DFT results

compound  space group  system  method  density of states within about 0.4 eV of the Fermi level [states/eV per atom]
bct Sn  I4/mmm  lead at a substitutional site, 12.5% Pb doping  PBEsol  0.549
LaPt5  P6/mmm  copper-for-platinum substitution (6-fold site), 6.67% Cu doping  PBE  0.672